First-principles data

r2SCAN gives Ca2Ag4ZnGa3 [P-4m2] a mean Bader basin volume (Ca) of 14.9 Å³, a mean Bader basin volume (Ag) of 23.9 Å³, a mean Bader basin volume (Zn) of 17.7 Å³ and a mean Bader basin volume (Ga) of 20.4 Å³.

r2SCAN gives the titanium tin oxide TiSnO<sub>4</sub> [Cm, No. 8] a mean Bader basin volume (Ti) of 7.0 Å³, a mean Bader basin volume (Sn) of 9.8 Å³ and a mean Bader basin volume (O) of 12.8 Å³.

r2SCAN predicts that intermetallic Zr<sub>6</sub>CuAu [Pm-3, No. 200] has a mean Bader basin volume (Zr) of 18.6 Å³, a mean Bader basin volume (Cu) of 23.3 Å³ and a mean Bader basin volume (Au) of 29.3 Å³.

r2SCAN gives BaGdO3 [R-3c] a mean Bader basin volume (Ba) of 24.2 Å³, a mean Bader basin volume (Gd) of 13.5 Å³ and a mean Bader basin volume (O) of 15.3 Å³.

r2SCAN predicts that intermetallic V<sub>5</sub>W<sub>2</sub>Cr<sub>2</sub> [P-1, No. 2] has a mean Bader basin volume (V) of 11.9 Å³, a mean Bader basin volume (W) of 18.3 Å³ and a mean Bader basin volume (Cr) of 13.6 Å³.

r²SCAN+U predicts that Sr2Cu3O4Br2 [I4/mmm] has a mean Bader basin volume (Sr) of 17.7 Å³, a mean Bader basin volume (Cu) of 12.0 Å³, a mean Bader basin volume (O) of 13.4 Å³ and a mean Bader basin volume (Br) of 38.3 Å³.

r2SCAN predicts that LiSmSn2 [Cmcm] has a mean Bader basin volume (Li) of 3.2 Å³, a mean Bader basin volume (Sm) of 22.6 Å³ and a mean Bader basin volume (Sn) of 34.6 Å³.

r²SCAN+U predicts that CuZnPdO4 [Imma] has a mean Bader basin volume (Cu) of 9.0 Å³, a mean Bader basin volume (Zn) of 10.8 Å³, a mean Bader basin volume (Pd) of 10.7 Å³ and a mean Bader basin volume (O) of 11.4 Å³.

r²SCAN+rVV10 predicts that K<sub>2</sub>ReCl<sub>4</sub>F<sub>2</sub> [I4/mmm, No. 139] has a mean Bader basin volume (K) of 20.7 Å³, a mean Bader basin volume (Re) of 12.6 Å³, a mean Bader basin volume (Cl) of 29.0 Å³ and a mean Bader basin volume (F) of 17.0 Å³.

r²SCAN+rVV10 gives Na3SrEu2BiSb2 [Amm2] a mean Bader basin volume (Na) of 10.2 Å³, a mean Bader basin volume (Sr) of 22.9 Å³, a mean Bader basin volume (Eu) of 25.6 Å³, a mean Bader basin volume (Bi) of 62.8 Å³ and a mean Bader basin volume (Sb) of 55.6 Å³.

r2SCAN predicts that the scandium hafnium zirconium oxide Sc<sub>2</sub>HfZrO [P4/mmm, No. 123] has a mean Bader basin volume (Sc) of 12.9 Å³, a mean Bader basin volume (Hf) of 32.6 Å³, a mean Bader basin volume (Zr) of 21.6 Å³ and a mean Bader basin volume (O) of 11.6 Å³.

r2SCAN predicts that CaLaPd4Al2 [P-6m2] has a mean Bader basin volume (Ca) of 13.8 Å³, a mean Bader basin volume (La) of 22.3 Å³, a mean Bader basin volume (Pd) of 25.8 Å³ and a mean Bader basin volume (Al) of 11.1 Å³.

r2SCAN predicts that titanium monotelluride [I4<sub>1</sub>md, No. 109] has a mean Bader basin volume (Ti) of 12.7 Å³ and a mean Bader basin volume (Te) of 29.7 Å³.

r²SCAN+rVV10 gives C<sub>13</sub>H<sub>14</sub>O<sub>5</sub> [P2<sub>1</sub>, No. 4] a mean Bader basin volume (C) of 8.6 Å³, a mean Bader basin volume (H) of 6.0 Å³ and a mean Bader basin volume (O) of 14.0 Å³.

r2SCAN gives the chromium iron cobalt phosphide CrFe<sub>2</sub>CoP<sub>2</sub> [Pmc2<sub>1</sub>, No. 26] a mean Bader basin volume (Cr) of 9.7 Å³, a mean Bader basin volume (Fe) of 10.1 Å³, a mean Bader basin volume (Co) of 10.2 Å³ and a mean Bader basin volume (P) of 14.0 Å³.

r2SCAN predicts that intermetallic MgIn<sub>2</sub>Sn [P4mm, No. 99] has a mean Bader basin volume (Mg) of 8.2 Å³, a mean Bader basin volume (In) of 29.0 Å³ and a mean Bader basin volume (Sn) of 33.9 Å³.

r2SCAN predicts that the potassium yttrium scandium sulfide K<sub>2</sub>YScS<sub>4</sub> [P2/m, No. 10] has a mean Bader basin volume (K) of 20.7 Å³, a mean Bader basin volume (Y) of 14.3 Å³, a mean Bader basin volume (Sc) of 10.6 Å³ and a mean Bader basin volume (S) of 32.4 Å³.

r2SCAN predicts that intermetallic Ni<sub>8</sub>ZnSn<sub>2</sub> [Immm, No. 71] has a mean Bader basin volume (Ni) of 12.0 Å³, a mean Bader basin volume (Zn) of 10.6 Å³ and a mean Bader basin volume (Sn) of 17.0 Å³.

r2SCAN predicts that Nd2GeB2O8 [Pbcn] has a mean Bader basin volume (Nd) of 16.0 Å³, a mean Bader basin volume (Ge) of 7.7 Å³, a mean Bader basin volume (B) of 1.2 Å³ and a mean Bader basin volume (O) of 13.1 Å³.

r2SCAN predicts that Li<sub>5</sub>SbS [P4/mmm, No. 123] has a mean Bader basin volume (Li) of 3.8 Å³, a mean Bader basin volume (Sb) of 57.0 Å³ and a mean Bader basin volume (S) of 41.4 Å³.

r²SCAN+rVV10 gives spinel Er<sub>2</sub>MgSe<sub>4</sub> a mean Bader basin volume (Er) of 15.4 Å³, a mean Bader basin volume (Mg) of 7.1 Å³ and a mean Bader basin volume (Se) of 37.9 Å³.

r2SCAN gives In15SnO24 [R-3] a mean Bader basin volume (In) of 12.6 Å³, a mean Bader basin volume (Sn) of 10.7 Å³ and a mean Bader basin volume (O) of 13.6 Å³.

r2SCAN gives intermetallic NiCu<sub>3</sub> [P-6m2, No. 187] a mean Bader basin volume (Ni) of 11.2 Å³ and a mean Bader basin volume (Cu) of 11.1 Å³.

r2SCAN predicts that intermetallic CaMg<sub>6</sub>In<sub>2</sub> [P4/mmm, No. 123] has a mean Bader basin volume (Ca) of 17.0 Å³, a mean Bader basin volume (Mg) of 18.2 Å³ and a mean Bader basin volume (In) of 49.0 Å³.